First-principles data

Within Boltzmann equation in the hybrid HSE06, I4Sr (space group P-1) is found to have a κ_C/(κ_P + κ_C) at 300 K (phonon BTE, HSE06) of 27.99 %, a κ_L,max/κ_L,min at 300 K (HSE06, BTE) of 2.70, a lowest directional lattice thermal conductivity at 300 K from the Boltzmann transport equation with HSE06 of 0.19 W/(m·K), a mean ratio of phonon linewidth to phonon frequency at 300 K from the Boltzmann equation with HSE06 force constants of 6.71 % and an average lattice thermal conductivity at 300 K (HSE06) of 0.334 W/(m·K).
NiO6RhTe (space group P4_2nm) was studied in Boltzmann equation in the hybrid HSE06, where its κ_C/(κ_P + κ_C) at 300 K (phonon BTE, HSE06) equals 1.14 % and its mean ratio of phonon linewidth to phonon frequency at 300 K from the Boltzmann equation with HSE06 force constants equals 0.78 %.
Within Boltzmann equation in the hybrid HSE06, CuInSSe (space group I2_12_12_1) is found to have a κ_C/(κ_P + κ_C) at 300 K (phonon BTE, HSE06) of 1.89 %, a κ_L,max/κ_L,min at 300 K (HSE06, BTE) of 1.07, a lowest directional lattice thermal conductivity at 300 K from the Boltzmann transport equation with HSE06 of 5.49 W/(m·K), a mean ratio of phonon linewidth to phonon frequency at 300 K from the Boltzmann equation with HSE06 force constants of 2.82 % and an average lattice thermal conductivity at 300 K (HSE06) of 5.66 W/(m·K).
Within Boltzmann equation in the hybrid HSE06, Ba2O8Sn3 (space group P6_3mc) is found to have a κ_C/(κ_P + κ_C) at 300 K (phonon BTE, HSE06) of 8.88 %, a HSE06 anisotropy ratio (max/min) of the lattice thermal conductivity at 300 K of 1.35, a κ_L along the lowest-κ_L direction (HSE06, 300 K) of 2.93 W/(m·K), an average frequency-normalised phonon broadening at 300 K at the HSE06 level of 1.8 % and a direction-averaged lattice thermal conductivity κ_lat at 300 K from the HSE06 phonon BTE of 3.62 W/(m·K).
Within Boltzmann equation in the hybrid HSE06, Cd2SnGeP4 (space group I-4) is found to have a κ_C/(κ_P + κ_C) at 300 K (phonon BTE, HSE06) of 0.00 %, a κ_L,max/κ_L,min at 300 K (HSE06, BTE) of 1.06, a lowest directional lattice thermal conductivity at 300 K from the Boltzmann transport equation with HSE06 of 14.91 W/(m·K), a mean ratio of phonon linewidth to phonon frequency at 300 K from the Boltzmann equation with HSE06 force constants of 0.60 % and an average lattice thermal conductivity at 300 K (HSE06) of 15.5 W/(m·K).
MgO9Sb4 (space group P2/c) was studied in Boltzmann equation in the hybrid HSE06, where its κ_C/(κ_P + κ_C) at 300 K (phonon BTE, HSE06) equals 8.56 %, its HSE06 anisotropy ratio (max/min) of the lattice thermal conductivity at 300 K equals 1.83, its κ_L along the lowest-κ_L direction (HSE06, 300 K) equals 3.69 W/(m·K), its average frequency-normalised phonon broadening at 300 K at the HSE06 level equals 2.1 % and its direction-averaged lattice thermal conductivity κ_lat at 300 K from the HSE06 phonon BTE equals 5.12 W/(m·K).
ordered Zr0.5Ti0.5F3 (space group Fm-3m) was studied in Boltzmann equation in the hybrid HSE06, where its κ_C/(κ_P + κ_C) at 300 K (phonon BTE, HSE06) equals 12.60 % and its mean ratio of phonon linewidth to phonon frequency at 300 K from the Boltzmann equation with HSE06 force constants equals 4.96 %.
AlAs3Ca3 (space group Pnma) was studied in Boltzmann equation in the hybrid HSE06, where its κ_C/(κ_P + κ_C) at 300 K (phonon BTE, HSE06) equals 10.42 %, its κ_L,max/κ_L,min at 300 K (HSE06, BTE) equals 2.40, its κ_L along the lowest-κ_L direction (HSE06, 300 K) equals 1.45 W/(m·K), its mean ratio of phonon linewidth to phonon frequency at 300 K from the Boltzmann equation with HSE06 force constants equals 1.42 % and its direction-averaged lattice thermal conductivity κ_lat at 300 K from the HSE06 phonon BTE equals 2.21 W/(m·K).